Relaxed structures from a DFT study of these cases:
- the reaction Sn* + NMe3(g) → Sn(NMe3)* at a top Sn atom (originally bonded to 5 O and 1 F) on fluorinated rutile SnO2(110), with 9.3 F per nm²
- the reaction Sn(NMe3)* + 4 F* → Sn vacancy + SnF4(NMe3)(g) at a top Sn atom (originally bonded to 5 O and 1 F) on fluorinated rutile SnO2(110), with 9.3 F per nm²
- the reaction Sn* + 4 F* → Sn vacancy + SnF4(g) at a top Sn atom (originally bonded to 5 O and 1 F) on fluorinated rutile SnO2(110), with 9.3 F per nm²
- the reaction Sn* + 4 F* + NMe3(g) → Sn vacancy + SnF4(NMe3)(g) at a top Sn atom (originally bonded to 5 O and 1 F) on fluorinated rutile SnO2(110), with 9.3 F per nm²
- a top Sn atom (originally bonded to 5 O and 1 F) carrying 1 NMe3 on fluorinated rutile SnO2(110), with 9.3 F per nm²

They can include metastable forms and reference structures, such as a clean host or a free molecule. Learned potentials proposed many of the starting structures, and made any amorphous part.

A slab (C3F24H9NO84Sn48), relaxed in r2SCAN+rVV10 with the first 78 atoms held:
169
Lattice="11.7086 0 0 4.0184 10.9974 0 0 0 35" pbc="T T F"
F 2.622 1.834 6.001
F 5.241 3.667 6.001
F 7.865 5.499 6.001
F 10.487 7.33 6.001
F 13.108 9.16 6
F 4.019 10.996 6
F 7.162 0.92 6.77
F 9.783 2.751 6.77
F 12.404 4.586 6.769
F 3.317 6.419 6.77
F 5.939 8.251 6.77
F 8.559 10.085 6.769
Sn 11.705 0.003 7.896
Sn 2.618 1.837 7.897
Sn 5.239 3.67 7.898
Sn 7.86 5.502 7.898
Sn 10.481 7.336 7.897
Sn 13.102 9.168 7.897
O 9.626 0.187 8.003
O 4.697 1.655 8.011
O 12.247 2.02 8.004
O 7.318 3.487 8.01
O 3.159 3.853 8.006
O 9.939 5.321 8.011
O 5.781 5.686 8.006
O 12.56 7.154 8.012
O 8.402 7.519 8.005
O 3.473 8.987 8.01
O 11.023 9.352 8.005
O 6.094 10.82 8.011
Sn 5.851 0.004 8.1
Sn 8.472 1.837 8.101
Sn 11.093 3.67 8.098
Sn 13.714 5.503 8.1
Sn 4.627 7.336 8.1
Sn 7.248 9.169 8.099
O 7.161 0.921 9.353
O 9.782 2.755 9.352
O 12.402 4.587 9.352
O 3.316 6.42 9.352
O 5.937 8.254 9.352
O 8.558 10.087 9.352
O 11.704 0.006 9.982
O 2.617 1.838 9.983
O 5.239 3.671 9.983
O 7.86 5.503 9.983
O 10.481 7.336 9.983
O 13.102 9.17 9.983
Sn 1.308 0.92 11.277
Sn 3.929 2.753 11.277
Sn 6.55 4.586 11.278
Sn 9.171 6.419 11.278
Sn 11.792 8.252 11.277
Sn 14.413 10.085 11.277
O 9.217 0.772 11.363
Sn 7.162 0.921 11.416
O 5.106 1.071 11.364
O 11.839 2.604 11.364
Sn 9.783 2.753 11.415
O 7.727 2.903 11.363
O 2.751 4.437 11.364
Sn 12.404 4.586 11.414
O 10.348 4.736 11.364
O 5.373 6.27 11.362
Sn 3.317 6.42 11.415
O 12.969 6.569 11.362
O 7.994 8.103 11.363
Sn 5.938 8.252 11.415
O 3.882 8.402 11.363
O 10.614 9.936 11.362
Sn 8.559 10.085 11.415
O 6.503 10.235 11.362
O 11.706 0.004 12.594
O 2.618 1.837 12.595
O 5.239 3.671 12.595
O 7.86 5.504 12.595
O 10.482 7.336 12.595
O 13.102 9.169 12.594
O 12.404 4.584 13.446
O 3.323 6.42 13.449
O 5.934 8.251 13.445
O 7.158 0.922 13.457
O 9.778 2.752 13.453
O 8.564 10.093 13.454
Sn 11.7 0.009 14.61
Sn 2.621 1.833 14.624
Sn 5.241 3.667 14.625
Sn 7.859 5.504 14.609
O 9.638 0.142 14.71
O 4.677 1.688 14.676
O 12.275 1.992 14.672
O 7.295 3.518 14.668
O 3.187 3.814 14.685
O 9.921 5.364 14.721
O 5.801 5.648 14.68
O 12.542 7.181 14.661
Sn 10.499 7.351 14.681
O 8.44 7.486 14.712
O 3.437 9.022 14.726
Sn 13.083 9.158 14.683
O 11.04 9.332 14.659
O 6.068 10.851 14.672
Sn 5.863 0.015 14.784
Sn 8.456 1.826 14.77
Sn 11.095 3.674 14.762
Sn 2.009 5.5 14.756
Sn 4.624 7.336 14.774
Sn 7.254 9.172 14.751
O 9.783 2.718 16.035
O 12.418 4.586 16.05
O 5.966 8.236 16.029
O 7.145 0.948 16.114
O 3.309 6.403 16.053
O 8.554 10.118 16.055
O 11.706 0.058 16.654
O 2.65 1.812 16.688
O 5.258 3.624 16.693
O 7.842 5.448 16.652
O 10.546 7.421 16.775
O 13 9.145 16.779
Sn 9.172 6.387 17.825
Sn 14.445 10.062 17.826
Sn 1.32 0.915 17.935
Sn 3.91 2.768 17.936
Sn 6.54 4.583 17.929
O 10.328 4.709 17.898
O 3.927 8.414 17.89
O 11.893 2.564 18
O 2.768 4.415 18.031
O 5.397 6.219 18.005
O 8.013 8.054 17.958
O 6.47 10.261 17.978
O 9.236 0.738 18.104
Sn 9.821 2.735 18.079
O 7.709 2.93 18.127
Sn 12.393 4.603 18.136
Sn 3.312 6.444 18.136
O 12.944 6.604 18.119
Sn 5.96 8.23 18.114
O 10.607 9.973 18.107
Sn 8.541 10.071 18.109
O 5.083 1.125 18.211
Sn 7.168 0.935 18.262
Sn 11.775 8.259 18.335
F 7.855 5.479 19.224
F 4.029 10.993 19.225
F 2.616 1.839 19.284
F 5.191 3.718 19.275
F 10.311 6.941 19.313
F 13.564 9.131 19.307
F 9.943 2.84 19.992
F 12.387 4.519 20.036
F 3.39 6.423 20.036
F 5.896 8.225 20.015
F 8.278 9.91 19.993
F 11.492 8.693 20.213
N 7.306 1.074 20.597
H 9.428 0.943 20.707
H 8.033 3.08 20.677
H 12.565 10.378 20.845
H 5.231 0.785 20.91
H 6.266 2.887 20.913
H 10.234 10.298 20.97
C 8.558 0.433 21.101
C 7.248 2.473 21.108
C 6.173 0.35 21.23
H 8.554 0.534 22.189
H 7.397 2.426 22.19
H 6.271 0.463 22.313

A slab (C3F24H9NO84Sn48), relaxed in r2SCAN+rVV10 with the first 78 atoms held:
169
Lattice="11.7086 0 0 4.0184 10.9974 0 0 0 35" pbc="T T F"
F 2.622 1.834 6.001
F 5.241 3.667 6.001
F 7.865 5.499 6.001
F 10.487 7.33 6.001
F 13.108 9.16 6
F 4.019 10.996 6
F 7.162 0.92 6.77
F 9.783 2.751 6.77
F 12.404 4.586 6.769
F 3.317 6.419 6.77
F 5.939 8.251 6.77
F 8.559 10.085 6.769
Sn 11.705 0.003 7.896
Sn 2.618 1.837 7.897
Sn 5.239 3.67 7.898
Sn 7.86 5.502 7.898
Sn 10.481 7.336 7.897
Sn 13.102 9.168 7.897
O 9.626 0.187 8.003
O 4.697 1.655 8.011
O 12.247 2.02 8.004
O 7.318 3.487 8.01
O 3.159 3.853 8.006
O 9.939 5.321 8.011
O 5.781 5.686 8.006
O 12.56 7.154 8.012
O 8.402 7.519 8.005
O 3.473 8.987 8.01
O 11.023 9.352 8.005
O 6.094 10.82 8.011
Sn 5.851 0.004 8.1
Sn 8.472 1.837 8.101
Sn 11.093 3.67 8.098
Sn 13.714 5.503 8.1
Sn 4.627 7.336 8.1
Sn 7.248 9.169 8.099
O 7.161 0.921 9.353
O 9.782 2.755 9.352
O 12.402 4.587 9.352
O 3.316 6.42 9.352
O 5.937 8.254 9.352
O 8.558 10.087 9.352
O 11.704 0.006 9.982
O 2.617 1.838 9.983
O 5.239 3.671 9.983
O 7.86 5.503 9.983
O 10.481 7.336 9.983
O 13.102 9.17 9.983
Sn 1.308 0.92 11.277
Sn 3.929 2.753 11.277
Sn 6.55 4.586 11.278
Sn 9.171 6.419 11.278
Sn 11.792 8.252 11.277
Sn 14.413 10.085 11.277
O 9.217 0.772 11.363
Sn 7.162 0.921 11.416
O 5.106 1.071 11.364
O 11.839 2.604 11.364
Sn 9.783 2.753 11.415
O 7.727 2.903 11.363
O 2.751 4.437 11.364
Sn 12.404 4.586 11.414
O 10.348 4.736 11.364
O 5.373 6.27 11.362
Sn 3.317 6.42 11.415
O 12.969 6.569 11.362
O 7.994 8.103 11.363
Sn 5.938 8.252 11.415
O 3.882 8.402 11.363
O 10.614 9.936 11.362
Sn 8.559 10.085 11.415
O 6.503 10.235 11.362
O 11.706 0.004 12.594
O 2.618 1.837 12.595
O 5.239 3.671 12.595
O 7.86 5.504 12.595
O 10.482 7.336 12.595
O 13.102 9.169 12.594
O 12.408 4.582 13.442
O 3.319 6.414 13.443
O 5.945 8.25 13.443
O 7.167 0.921 13.463
O 9.776 2.74 13.457
O 8.564 10.086 13.458
Sn 11.706 0 14.611
Sn 2.62 1.835 14.622
Sn 5.243 3.671 14.626
Sn 7.866 5.494 14.614
O 9.643 0.145 14.732
O 4.679 1.689 14.678
O 12.27 1.982 14.672
O 7.295 3.511 14.666
Sn 11.093 3.667 14.749
O 3.19 3.814 14.688
O 9.923 5.364 14.701
O 5.813 5.649 14.677
O 12.544 7.18 14.663
Sn 4.627 7.334 14.749
Sn 10.498 7.347 14.677
O 8.434 7.482 14.733
O 3.434 9.019 14.706
Sn 13.086 9.157 14.68
O 11.042 9.329 14.666
O 6.074 10.851 14.668
Sn 5.864 0.016 14.778
Sn 8.459 1.825 14.791
Sn 13.716 5.5 14.766
Sn 7.252 9.169 14.764
O 12.414 4.554 16.029
O 3.345 6.398 16.032
O 5.909 8.278 16.029
O 7.15 0.925 16.129
O 9.754 2.782 16.054
O 8.566 10.113 16.058
O 11.715 0.045 16.659
O 2.653 1.804 16.682
O 5.285 3.621 16.693
O 7.858 5.423 16.667
O 10.539 7.408 16.766
O 13.013 9.154 16.779
Sn 9.137 6.439 17.843
Sn 14.418 10.119 17.843
Sn 1.312 0.94 17.935
Sn 3.936 2.745 17.92
O 12.989 6.551 17.877
O 7.935 8.083 17.894
O 11.874 2.583 17.972
O 2.795 4.382 17.989
Sn 6.536 4.593 17.95
O 10.338 4.802 17.975
O 5.394 6.242 17.991
O 3.844 8.436 17.998
O 6.461 10.283 18.006
O 9.237 0.828 18.076
Sn 9.794 2.814 18.11
Sn 12.42 4.591 18.112
Sn 3.316 6.411 18.113
Sn 5.898 8.269 18.114
Sn 8.539 10.047 18.106
O 5.102 1.093 18.158
O 10.63 9.894 18.205
Sn 7.178 0.883 18.274
O 7.675 2.924 18.253
Sn 11.821 8.19 18.284
F 11.709 0.038 19.234
F 7.836 5.522 19.239
F 2.631 1.844 19.277
F 5.183 3.734 19.277
F 10.025 7.375 19.317
F 13.285 9.566 19.334
F 10.046 2.96 19.999
F 12.485 4.54 20.01
F 3.378 6.373 20.012
F 5.935 8.246 20.017
F 8.34 10.044 20.015
F 12.189 7.677 20.108
N 7.07 0.74 20.627
H 4.965 0.991 20.748
H 10.212 9.794 20.756
H 9.163 0.92 20.884
H 5.923 2.502 20.862
H 8.265 2.446 20.996
H 11.986 9.835 20.951
C 5.867 1.454 21.133
C 8.251 1.391 21.24
C 11.053 10.341 21.159
H 5.868 1.373 22.223
H 10.929 10.421 22.242
H 8.183 1.269 22.323

A slab (C3F24H9NO84Sn48), relaxed in r2SCAN+rVV10 with the first 78 atoms held:
169
Lattice="11.7086 0 0 4.0184 10.9974 0 0 0 35" pbc="T T F"
F 2.622 1.834 6.001
F 5.241 3.667 6.001
F 7.865 5.499 6.001
F 10.487 7.33 6.001
F 13.108 9.16 6
F 4.019 10.996 6
F 7.162 0.92 6.77
F 9.783 2.751 6.77
F 12.404 4.586 6.769
F 3.317 6.419 6.77
F 5.939 8.251 6.77
F 8.559 10.085 6.769
Sn 11.705 0.003 7.896
Sn 2.618 1.837 7.897
Sn 5.239 3.67 7.898
Sn 7.86 5.502 7.898
Sn 10.481 7.336 7.897
Sn 13.102 9.168 7.897
O 9.626 0.187 8.003
O 4.697 1.655 8.011
O 12.247 2.02 8.004
O 7.318 3.487 8.01
O 3.159 3.853 8.006
O 9.939 5.321 8.011
O 5.781 5.686 8.006
O 12.56 7.154 8.012
O 8.402 7.519 8.005
O 3.473 8.987 8.01
O 11.023 9.352 8.005
O 6.094 10.82 8.011
Sn 5.851 0.004 8.1
Sn 8.472 1.837 8.101
Sn 11.093 3.67 8.098
Sn 13.714 5.503 8.1
Sn 4.627 7.336 8.1
Sn 7.248 9.169 8.099
O 7.161 0.921 9.353
O 9.782 2.755 9.352
O 12.402 4.587 9.352
O 3.316 6.42 9.352
O 5.937 8.254 9.352
O 8.558 10.087 9.352
O 11.704 0.006 9.982
O 2.617 1.838 9.983
O 5.239 3.671 9.983
O 7.86 5.503 9.983
O 10.481 7.336 9.983
O 13.102 9.17 9.983
Sn 1.308 0.92 11.277
Sn 3.929 2.753 11.277
Sn 6.55 4.586 11.278
Sn 9.171 6.419 11.278
Sn 11.792 8.252 11.277
Sn 14.413 10.085 11.277
O 9.217 0.772 11.363
Sn 7.162 0.921 11.416
O 5.106 1.071 11.364
O 11.839 2.604 11.364
Sn 9.783 2.753 11.415
O 7.727 2.903 11.363
O 2.751 4.437 11.364
Sn 12.404 4.586 11.414
O 10.348 4.736 11.364
O 5.373 6.27 11.362
Sn 3.317 6.42 11.415
O 12.969 6.569 11.362
O 7.994 8.103 11.363
Sn 5.938 8.252 11.415
O 3.882 8.402 11.363
O 10.614 9.936 11.362
Sn 8.559 10.085 11.415
O 6.503 10.235 11.362
O 11.706 0.004 12.594
O 2.618 1.837 12.595
O 5.239 3.671 12.595
O 7.86 5.504 12.595
O 10.482 7.336 12.595
O 13.102 9.169 12.594
O 9.774 2.752 13.449
O 12.402 4.593 13.439
O 3.32 6.429 13.445
O 5.935 8.25 13.45
O 7.154 0.919 13.459
O 8.569 10.091 13.461
Sn 5.234 3.671 14.615
Sn 7.86 5.499 14.623
Sn 10.482 7.339 14.623
Sn 13.098 9.175 14.613
Sn 0.011 0.019 14.677
O 9.658 0.158 14.707
O 4.669 1.685 14.726
Sn 2.604 1.825 14.683
O 12.266 1.997 14.66
O 7.288 3.516 14.67
O 3.18 3.805 14.704
O 9.915 5.359 14.677
Sn 13.714 5.503 14.747
O 5.806 5.652 14.681
O 12.537 7.195 14.677
O 8.426 7.484 14.683
O 3.448 9.031 14.732
O 11.041 9.323 14.668
O 6.077 10.845 14.664
Sn 5.86 0.011 14.791
Sn 8.459 1.83 14.766
Sn 11.093 3.674 14.754
Sn 4.629 7.34 14.776
Sn 7.253 9.169 14.759
O 9.744 2.778 16.032
O 12.393 4.617 16.026
O 3.329 6.377 16.031
O 7.185 0.9 16.11
O 5.956 8.255 16.051
O 8.568 10.088 16.077
O 5.287 3.644 16.671
O 7.872 5.475 16.683
O 10.452 7.385 16.685
O 13.028 9.199 16.665
O 0.045 0.074 16.765
O 2.582 1.761 16.776
Sn 14.429 10.035 17.827
O 11.842 2.628 17.868
Sn 3.953 2.734 17.862
Sn 6.559 4.589 17.931
Sn 9.155 6.436 17.927
Sn 11.787 8.225 17.938
O 3.849 8.35 17.879
O 2.776 4.389 18.002
O 10.321 4.811 17.979
O 5.41 6.224 18.015
O 12.951 6.595 17.986
O 7.994 8.068 18.008
O 9.27 0.746 18.102
O 5.186 1.08 18.132
Sn 9.814 2.788 18.075
O 7.711 2.922 18.126
Sn 12.407 4.589 18.11
Sn 3.327 6.379 18.115
Sn 5.907 8.268 18.136
Sn 8.526 10.093 18.134
O 6.454 10.278 18.09
Sn 7.224 0.896 18.248
O 10.649 9.894 18.208
Sn 1.271 0.955 18.313
F 5.225 3.711 19.237
F 13.13 9.091 19.225
F 3.025 1.833 19.34
F 7.866 5.498 19.278
F 10.471 7.327 19.282
F 3.881 10.538 19.319
F 9.854 2.964 19.985
F 12.382 4.67 20.009
F 3.301 6.438 20.017
F 5.87 8.171 20.034
F 8.358 9.888 20.028
F 0.837 1.496 20.112
N 7.424 0.957 20.594
H 9.562 1.072 20.669
H 7.91 3.025 20.72
H 6.166 2.632 20.876
H 10.536 10.059 20.882
H 12.89 10.431 20.854
H 5.412 0.442 21.003
C 8.755 0.486 21.085
C 7.18 2.331 21.119
C 6.409 0.084 21.232
H 8.757 0.609 22.171
H 7.284 2.293 22.206
H 6.566 0.114 22.312
